Within optB88-vdW, a neutral palladium antisite on the platinum site (Pd_Pt) (12-fold site) in AlPdPt₂ (Fmmm) (relative to the pure elements, supercell of 32 atoms) (remark: doubtful: it includes the strain energy of another functional's geometry) is found to have an E_f of 0.11 eV.
A neutral aluminum antisite on the gallium site (Al_Ga) in Al₅Ga (P3̄m1) (24-atom supercell, Ga-rich conditions) was studied in MACE-MPA-0 (machine-learned potential), where its E_f equals 0.00 eV.
Within r²SCAN+rVV10, a neutral aluminum antisite on the nickel site (Al_Ni) in Al₃LaNi₂ (P6/mmm) (relative to the pure elements, supercell of 54 atoms) is found to have an E_f of 0.30 eV.
Within DFT (r2SCAN), a neutral gallium vacancy (V_Ga) (next to 5 Ga) in BaGa₆Ir (P4/mmm) (relative to the pure elements, supercell of 32 atoms) is found to have an E_f of 1.28 eV.
Within DFT (r2SCAN), a neutral Ni vacancy (next to 12 Ni) in Ni7Al (Fm-3m) (32-atom cell, Al-rich) is found to have an E_f of 1.52 eV.
Within DFT (PBEsol), a neutral titanium vacancy (V_Ti) in CoTi₂W (P4/mmm) (relative to the pure elements, supercell of 32 atoms) is found to have an E_f of 3.54 eV.
A neutral molybdenum vacancy (V_Mo) in MoNb₂Ru (P4/mmm) (relative to the pure elements, supercell of 32 atoms) was studied in PET-OMAD-S (machine-learned potential), where its E_f equals 2.21 eV.
Within r²SCAN+D3(BJ)-ATM, a neutral Mo vacancy in W3Mo (C2/m) (32-atom cell, Mo-rich) is found to have an E_f of 3.51 eV.